Calculated properties

compound & case & theory & result \\
\hline
auricupride (Cu$_3$Au) & (110) surface, terminated by half a plane of Cu, with CuAu beneath & DFT (r2SCAN) & tensile surface stress averaged over directions 1.8 N/m \\
zinc blende GeSi(100) & Si-terminated, with Ge beneath and, on the other side, Ge-terminated, with Si beneath & DFT (r2SCAN) & mean surface energy 1.32 J/m²; empty surface states below conduction bottom 0.64 eV; mean tensile surface stress averaged over directions 0.4 N/m \\